First-principles data

Ge3 La4 Zn1 [Pmm2]
functional: r2SCAN
plasma frequency: 2.06 eV
rms Fermi velocity: 3.08 ×10⁵ m/s
resistivity times mean free path: 38.8 ×10⁻¹⁶ Ω m²
lowest plasma frequency: 1.23 eV
highest plasma frequency: 3.02 eV
resistivity times mean free path along best axis: 18.8 ×10⁻¹⁶ Ω m²

Al5 Ni4 Pd1 [P4/mmm]
functional: r2SCAN
plasma frequency: 6.71 eV
rms Fermi velocity: 7.45 ×10⁵ m/s
resistivity times mean free path: 8.33 ×10⁻¹⁶ Ω m²
lowest plasma frequency: 6.19 eV
highest plasma frequency: 6.95 eV
resistivity times mean free path along best axis: 7.78 ×10⁻¹⁶ Ω m²

Cu2 Mg5 Y1 [Immm]
functional: r2SCAN
plasma frequency: 5.82 eV
rms Fermi velocity: 7.31 ×10⁵ m/s
resistivity times mean free path: 11.0 ×10⁻¹⁶ Ω m²
lowest plasma frequency: 5.64 eV
highest plasma frequency: 5.92 eV
resistivity times mean free path along best axis: 10.7 ×10⁻¹⁶ Ω m²

C15 TbMn<sub>2</sub> [Fd-3m]
functional: r2SCAN
plasma frequency: 1.47 eV
rms Fermi velocity: 1.69 ×10⁵ m/s
resistivity times mean free path: 42.1 ×10⁻¹⁶ Ω m²

Al2 Fe1 Pt9 [P4/mmm]
functional: r2SCAN
plasma frequency: 3.89 eV
rms Fermi velocity: 3.59 ×10⁵ m/s
resistivity times mean free path: 12.6 ×10⁻¹⁶ Ω m²
lowest plasma frequency: 3.63 eV
highest plasma frequency: 4.01 eV
resistivity times mean free path along best axis: 11.8 ×10⁻¹⁶ Ω m²

Bi1 S2 Se1 Y4 [P2/m]
functional: r2SCAN
plasma frequency: 3.24 eV
rms Fermi velocity: 5.42 ×10⁵ m/s
resistivity times mean free path: 26.4 ×10⁻¹⁶ Ω m²
lowest plasma frequency: 2.55 eV
highest plasma frequency: 3.74 eV
resistivity times mean free path along best axis: 20.3 ×10⁻¹⁶ Ω m²

As3 P2 Sc6 Se1 [C2/m]
functional: r2SCAN
plasma frequency: 3.34 eV
rms Fermi velocity: 6.92 ×10⁵ m/s
resistivity times mean free path: 31.3 ×10⁻¹⁶ Ω m²
lowest plasma frequency: 2.96 eV
highest plasma frequency: 3.60 eV
resistivity times mean free path along best axis: 27.6 ×10⁻¹⁶ Ω m²

Cr1 Pd6 Zn5 [Cmmm]
functional: r2SCAN
plasma frequency: 3.65 eV
rms Fermi velocity: 5.28 ×10⁵ m/s
resistivity times mean free path: 21.6 ×10⁻¹⁶ Ω m²
lowest plasma frequency: 2.71 eV
highest plasma frequency: 4.84 eV
resistivity times mean free path along best axis: 13.4 ×10⁻¹⁶ Ω m²

Sc8CoSn2 [Immm]
functional: r2SCAN
plasma frequency: 2.43 eV
rms Fermi velocity: 2.40 ×10⁵ m/s
resistivity times mean free path: 22.1 ×10⁻¹⁶ Ω m²
lowest plasma frequency: 2.01 eV
highest plasma frequency: 2.91 eV
resistivity times mean free path along best axis: 15.3 ×10⁻¹⁶ Ω m²

GdFe2B2 [I4/mmm]
functional: r2SCAN
plasma frequency: 3.35 eV
rms Fermi velocity: 4.06 ×10⁵ m/s
resistivity times mean free path: 20.5 ×10⁻¹⁶ Ω m²
lowest plasma frequency: 3.23 eV
highest plasma frequency: 3.59 eV
resistivity times mean free path along best axis: 19.7 ×10⁻¹⁶ Ω m²

Co3 Y4 [R-3m]
functional: r2SCAN
plasma frequency: 2.07 eV
rms Fermi velocity: 3.53 ×10⁵ m/s
resistivity times mean free path: 43.7 ×10⁻¹⁶ Ω m²
lowest plasma frequency: 1.81 eV
highest plasma frequency: 2.19 eV
resistivity times mean free path along best axis: 38.7 ×10⁻¹⁶ Ω m²

La2AgAu [Pmn21]
functional: r2SCAN
plasma frequency: 2.42 eV
rms Fermi velocity: 3.29 ×10⁵ m/s
resistivity times mean free path: 30.7 ×10⁻¹⁶ Ω m²
lowest plasma frequency: 2.23 eV
highest plasma frequency: 2.57 eV
resistivity times mean free path along best axis: 28.1 ×10⁻¹⁶ Ω m²

Hf5 Mn1 Ru4 [P4/mmm]
functional: r2SCAN
plasma frequency: 4.08 eV
rms Fermi velocity: 5.87 ×10⁵ m/s
resistivity times mean free path: 20.6 ×10⁻¹⁶ Ω m²
lowest plasma frequency: 3.11 eV
highest plasma frequency: 4.49 eV
resistivity times mean free path along best axis: 16.9 ×10⁻¹⁶ Ω m²

Mg1 N1 Sc3 [C2/m]
functional: r2SCAN
plasma frequency: 1.58 eV
rms Fermi velocity: 1.99 ×10⁵ m/s
resistivity times mean free path: 42.3 ×10⁻¹⁶ Ω m²
lowest plasma frequency: 1.17 eV
highest plasma frequency: 1.77 eV
resistivity times mean free path along best axis: 33.5 ×10⁻¹⁶ Ω m²

Ga1 Pt4 Pu2 Si3 [P-4m2]
functional: r2SCAN
plasma frequency: 2.93 eV
rms Fermi velocity: 2.81 ×10⁵ m/s
resistivity times mean free path: 19.6 ×10⁻¹⁶ Ω m²
lowest plasma frequency: 1.69 eV
highest plasma frequency: 3.39 eV
resistivity times mean free path along best axis: 15.5 ×10⁻¹⁶ Ω m²

HoWC2 [Pnma]
functional: r2SCAN
plasma frequency: 3.30 eV
rms Fermi velocity: 4.44 ×10⁵ m/s
resistivity times mean free path: 21.6 ×10⁻¹⁶ Ω m²
lowest plasma frequency: 2.54 eV
highest plasma frequency: 3.86 eV
resistivity times mean free path along best axis: 16.9 ×10⁻¹⁶ Ω m²

Nb2Cr4Ga3C3 [C2/c]
functional: r2SCAN
plasma frequency: 1.91 eV
rms Fermi velocity: 1.64 ×10⁵ m/s
resistivity times mean free path: 23.8 ×10⁻¹⁶ Ω m²
lowest plasma frequency: 1.33 eV
highest plasma frequency: 2.17 eV
resistivity times mean free path along best axis: 19.0 ×10⁻¹⁶ Ω m²

CaHfNi2 [P4/mmm]
functional: r2SCAN
plasma frequency: 4.58 eV
rms Fermi velocity: 4.89 ×10⁵ m/s
resistivity times mean free path: 12.0 ×10⁻¹⁶ Ω m²
lowest plasma frequency: 3.93 eV
highest plasma frequency: 4.88 eV
resistivity times mean free path along best axis: 11.1 ×10⁻¹⁶ Ω m²

Au1 Ba1 Ge2 Pd1 [P4/nmm]
functional: r2SCAN
plasma frequency: 4.48 eV
rms Fermi velocity: 5.64 ×10⁵ m/s
resistivity times mean free path: 14.9 ×10⁻¹⁶ Ω m²
lowest plasma frequency: 2.48 eV
highest plasma frequency: 5.20 eV
resistivity times mean free path along best axis: 11.3 ×10⁻¹⁶ Ω m²

dihafnium sulfide [P6<sub>3</sub>/mmc]
functional: r2SCAN
plasma frequency: 3.00 eV
rms Fermi velocity: 4.22 ×10⁵ m/s
resistivity times mean free path: 24.7 ×10⁻¹⁶ Ω m²
lowest plasma frequency: 2.98 eV
highest plasma frequency: 3.03 eV
resistivity times mean free path along best axis: 23.9 ×10⁻¹⁶ Ω m²

La1 Pt2 Sr3 [C2/m]
functional: r2SCAN
plasma frequency: 2.09 eV
rms Fermi velocity: 3.26 ×10⁵ m/s
resistivity times mean free path: 39.1 ×10⁻¹⁶ Ω m²
lowest plasma frequency: 1.98 eV
highest plasma frequency: 2.24 eV
resistivity times mean free path along best axis: 34.2 ×10⁻¹⁶ Ω m²

Be1 Hf1 [Cmcm]
functional: r2SCAN
plasma frequency: 4.62 eV
rms Fermi velocity: 3.90 ×10⁵ m/s
resistivity times mean free path: 9.91 ×10⁻¹⁶ Ω m²
lowest plasma frequency: 3.54 eV
highest plasma frequency: 5.57 eV
resistivity times mean free path along best axis: 7.21 ×10⁻¹⁶ Ω m²

Co4 Ge2 Zn1 [R-3m]
functional: r2SCAN
plasma frequency: 4.08 eV
rms Fermi velocity: 4.28 ×10⁵ m/s
resistivity times mean free path: 13.2 ×10⁻¹⁶ Ω m²
lowest plasma frequency: 3.94 eV
highest plasma frequency: 4.15 eV
resistivity times mean free path along best axis: 12.8 ×10⁻¹⁶ Ω m²

SrAgAlSn2 [I-4m2]
functional: r2SCAN
plasma frequency: 3.36 eV
rms Fermi velocity: 6.13 ×10⁵ m/s
resistivity times mean free path: 28.5 ×10⁻¹⁶ Ω m²
lowest plasma frequency: 2.75 eV
highest plasma frequency: 3.63 eV
resistivity times mean free path along best axis: 25.1 ×10⁻¹⁶ Ω m²